Computed values

## Ru4RhGa5 [P4/mmm]
r2SCAN meta-GGA results
average interband ε₂ between 800 and 2500 nm: 13

## InZn2Hf2 [No. 127]
r2SCAN meta-GGA results
average interband ε₂ between 800 and 2500 nm: 27

## La5Ge2P2 [No. 64]
r²SCAN+rVV10 results
average interband ε₂ between 800 and 2500 nm: 20

## CrMo4V [No. 123]
r2SCAN meta-GGA results
average interband ε₂ between 800 and 2500 nm: 34

## Sc2Y2Ge2O [No. 139]
r2SCAN meta-GGA results
average interband ε₂ between 800 and 2500 nm: 18

## Zn4Au9 [No. 87]
r2SCAN meta-GGA results
average interband ε₂ between 800 and 2500 nm: 27

## ZnRhLa [No. 62]
r2SCAN meta-GGA results
average interband ε₂ between 800 and 2500 nm: 38

## Y7Ir3 [P63mc]
r2SCAN meta-GGA results
average interband ε₂ between 800 and 2500 nm: 42

## TaZr5Sb2 [No. 140]
r2SCAN meta-GGA results
average interband ε₂ between 800 and 2500 nm: 39

## ZrNbNi6 [P-6m2]
r2SCAN meta-GGA results
average interband ε₂ between 800 and 2500 nm: 31

## Y2RuAg [P4/mmm]
r2SCAN meta-GGA results
average interband ε₂ between 800 and 2500 nm: 24

## Sn2ZrSc3 [No. 65]
r2SCAN meta-GGA results
average interband ε₂ between 800 and 2500 nm: 30

## AlIrRhY2 [No. 44]
r2SCAN meta-GGA results
average interband ε₂ between 800 and 2500 nm: 33

## InIr2Ti2 [No. 127]
r2SCAN meta-GGA results
average interband ε₂ between 800 and 2500 nm: 33

## Co3TaSc2 [No. 65]
r2SCAN meta-GGA results
average interband ε₂ between 800 and 2500 nm: 18

## Al8ScY3 [No. 160]
r2SCAN meta-GGA results
average interband ε₂ between 800 and 2500 nm: 29

## Pt12ZrY3 [No. 123]
r2SCAN meta-GGA results
average interband ε₂ between 800 and 2500 nm: 16

## InIr4Y2Si3 [No. 115]
r2SCAN meta-GGA results
average interband ε₂ between 800 and 2500 nm: 31

## FePt3 [Cmmm]
r2SCAN meta-GGA results
average interband ε₂ between 800 and 2500 nm: 50

## Mg3Pt4Cu [P4/mmm]
r2SCAN meta-GGA results
average interband ε₂ between 800 and 2500 nm: 32

## CaAgAl3 [Cmcm]
r2SCAN meta-GGA results
average interband ε₂ between 800 and 2500 nm: 27

## SnHf4Te5 [No. 12]
r²SCAN+rVV10 results
average interband ε₂ between 800 and 2500 nm: 12

## NiLa2Te [No. 166]
r²SCAN+rVV10 results
average interband ε₂ between 800 and 2500 nm: 19

## ZnPd5 [No. 12]
r2SCAN meta-GGA results
average interband ε₂ between 800 and 2500 nm: 49